Simulation summary

formula; space group; case; theory; remark; result
In3GaSe4; Cm, no. 8; two-dimensional crystal, 1-layer; DFT (LDA); doubtful; ionization potential 5.94 eV
YAuSi(11-20) surface; P63mc, no. 186; 8.5 Å slab; hybrid DFT (HSE06); -; work function 3.87 eV
Ga8Al3; C2/m, no. 12; -; hybrid DFT (HSE06); -; density of states within about 0.4 eV of the Fermi level 0.326 states/eV per atom
In3Ga2Sn2(110) surface; C2/m, no. 12; 9.1 Å slab; DFT-PBEsol; -; surface energy 0.48 J/m²
FeCoHfSi2(100) surface; I-4m2, no. 119; 7.5 Å slab; BLYP; -; work function 3.99 eV
CoNiAs; P-62m; (10-10) surface, 15.6 Å film; hybrid DFT (HSE06); -; work function 4.86 eV
Rh4PtGa5(110) surface; P4/mmm, no. 123; 8.3 Å slab; hybrid DFT (HSE06); -; density of states within about 0.2 eV of the Fermi level 0.305 states/eV per atom
SrCaIr2Si2; P4mm; Ni substituting for Ir, 1 in 8; DFT (r2SCAN); -; "lattice constant a 4.054 Å; lattice constant c 8.039 Å; mean distance from the doped site to its 4 nearest neighbours 2.382 Å; change in volume per atom -0.364 %"
Al2Se5; C2/m; sheet, 2 layers; HSE06+D3; -; cleavage energy 0.19 J/m²
Y3ScGe8; C222; -; HISS; -; density of states within about 0.4 eV of the Fermi level 0.305 states/eV per atom
Zn2WO4; C2/c, no. 15; substitutional In on the Zn site (In_Zn), on 1 of 8 sublattice sites; optB86b-vdW; doubtful: it includes the strain energy of another functional's geometry; substitution energy 0.52 eV
zinc molybdate; P2/c, no. 13; substitutional Ge on the O site (Ge_O) (2-fold site), x_Ge = 12.5%; DFT-PBEsol; doubtful: the moment doesn't fit the electron count, so bands are partly filled on this k-mesh; "net spin moment of the cell 1.863 μB; largest spin moment on one atom 0.822 μB"
BeCd2SeTe2; Imm2, no. 44; neutral Cd-on-Te antisite defect (Cd_Te) (next to 4 Cd), simulation box of 30 atoms; DFT (r2SCAN); -; "mean outward shift of the defect site's first shell of neighbours -0.151 Å; largest shift of a host atom 0.646 Å"
CoGa2; Fddd, no. 70; substitutional Ni on the Co site (Ni_Co), on 1 of 12 sublattice sites; hybrid DFT (HSE06); -; substitution energy -1.03 eV
Cs2RhF4Cl2(100) surface; I4/mmm, no. 139; 3.5 Å slab; DFT (r2SCAN); -; surface energy 0.19 J/m²
Hf3Ti2C2N3(010) surface; Imm2, no. 44; 6.7 Å slab; DFT (r2SCAN); -; surface energy 1.64 J/m²
HfIrAl5; P4/mmm, no. 123; substitutional Ta on the Hf site (Ta_Hf), on 1 of 4 sublattice sites; SG4; -; substitution energy 1.20 eV
Zr5Te6; P-3m1, no. 164; -; vdW-DF3-opt2; doubtful: it includes the strain energy of another functional's geometry; energy of formation -0.92 eV per atom
La9Co2Sn3; P-3m1, no. 164; neutral vacant La site (Va_La) (14-fold site), simulation box of 28 atoms; DFT (r2SCAN); -; density of states within about 0.4 eV of the Fermi level 0.830 states/eV per atom
ScCo4Sn2Ge4; I-42m; -; MS0; -; density of states within about 0.4 eV of the Fermi level 0.471 states/eV per atom
NiAlP(110) surface; F-43m, no. 216; 7.7 Å slab; MACE-MPA-0 (machine-learned potential); -; surface energy 0.96 J/m²
Mn3FeNi12; Cmmm, no. 65; neutral interstitial H (H_i), pure-element reservoirs, 32-atom supercell; r2SCAN+rVV10; doubtful: it includes the strain energy of another functional's geometry; defect formation energy -0.01 eV
V3Mo2Cr4; P-3m1; (10-10) surface, 7.2 Å film; MACE-MPA-0 (machine-learned potential); -; surface energy 3.17 J/m²
HgAs2(10-11) surface; P-3m1, no. 164; 5.6 Å slab; DFT-PBEsol; -; "mean distance to the nearest neighbour 2.602 Å; distance between the film's outermost nuclei 4.679 Å; shortest distance between two atoms 2.461 Å"
stannite CZTS; -; substitutional Cr on the Zn site (Cr_Zn), on 1 of 5 sublattice sites; mBEEF; -; "net spin moment of the cell 4 μB; largest spin moment on one atom 3.667 μB"
CdSn7O8; P4mm, no. 99; substitutional Au on the Sn site (Au_Sn) (site 1 of 7), on 1 of 14 sublattice sites; r2SCAN+rVV10; doubtful: the cells may differ in a second way, such as a distortion that only some of them made, so their differences needn't come from the stated change; density of states within about 0.4 eV of the Fermi level 0.084 states/eV per atom
InAl3N4; P21; Si substituting for N (site 1 of 4), 1 in 16; HISS; -; "calculated gap between filled and empty levels 1.550 eV; net spin moment of the cell 1 μB; largest spin moment on one atom 0.295 μB"
TaNbVO6; Cm, no. 8; -; PBEsol+SOC; -; "largest spin moment on one atom 2.544 μB; largest orbital moment on one atom, in size 0.063 μB"
Ag2HgGeSSe3; Cm; (010) surface, 12.4 Å film; MS-B86bl; doubtful: it includes the strain energy of another functional's geometry; surface energy 0.13 J/m²
Mg6Se4TeS; Cm, no. 8; -; SCAN; -; mean electron mass 0.23 electron masses
Nb7Ru6B8; P6/m, no. 175; -; hybrid DFT (HSE06); -; density of states within about 0.4 eV of the Fermi level 0.275 states/eV per atom
ZnCu2Al2Te6; P1, no. 1; -; DFT (r2SCAN); -; "density of states within about 0.4 eV of the Fermi level 0.443 states/eV per atom; energy of mixing from Zn3Al2Te6 and Cu3Al2Te6 in the R3 structure 14.05 meV/atom"